MoPt7N16 (space group P1), close pair | BEEF-vdW (remark: doubtful: it includes the strain energy of another functional's geometry) | pairwise interaction energy ΔE_int (positive = repulsive): -0.407 eV
ordered Hf₀.₅Zr₄.₅Ga₃O (space group No. 38), two dopants in close proximity | HSE06 hybrid DFT (remark: doubtful: it includes the strain energy of another functional's geometry) | pairwise interaction energy ΔE_int (positive = repulsive): -0.002 eV
In7GaGeP7 (space group P1), far pair | DFT (PBEsol) | pairwise interaction energy ΔE_int (positive = repulsive): 0.026 eV
Mg₄Pd₉AuP₄ (space group No. 65), pair in the middle configuration | optB88-vdW (remark: doubtful: it includes the strain energy of another functional's geometry) | pairwise interaction energy ΔE_int (positive = repulsive): 0.048 eV
MoGe₅N₈ (space group No. 6), pair in the middle configuration | MS0 (remark: doubtful: it includes the strain energy of another functional's geometry) | pairwise interaction energy ΔE_int (positive = repulsive): -0.264 eV
InSn₅Ge₆Si₄ (space group No. 1), far configuration | DFT-LDA (remark: doubtful: it includes the strain energy of another functional's geometry) | pairwise interaction energy ΔE_int (positive = repulsive): 0.176 eV
Ta6VMo5C2N6 (space group Cm), close pair | r2SCAN+D3(BJ)-ATM (remark: doubtful: the reference from which the result counts may be unsound) | pairwise interaction energy ΔE_int (positive = repulsive): -0.743 eV
AlSi6CGe6 (space group P1), close pair | DFT-LDA (remark: doubtful: it includes the strain energy of another functional's geometry) | pairwise interaction energy ΔE_int (positive = repulsive): -0.177 eV
K₄Y₂Sb₂Se₇I (space group No. 1), pair in the middle configuration | r2SCAN+D3(BJ)+SOC (remark: doubtful: it includes the strain energy of another functional's geometry) | pairwise interaction energy ΔE_int (positive = repulsive): -0.574 eV
Y₆Sc₆ON₁₁ (space group No. 1), far configuration | HSE06 hybrid DFT (remark: doubtful: it includes the strain energy of another functional's geometry) | pairwise interaction energy ΔE_int (positive = repulsive): 0.102 eV
Ag₄In₂B₂PSe₇ (space group No. 1), pair in the middle configuration | r2SCAN meta-GGA (remark: doubtful) | pairwise interaction energy ΔE_int (positive = repulsive): -0.203 eV
TaTi₇N₄ (space group No. 71), two dopants in close proximity | r2SCAN meta-GGA (remark: doubtful) | pairwise interaction energy ΔE_int (positive = repulsive): 0.125 eV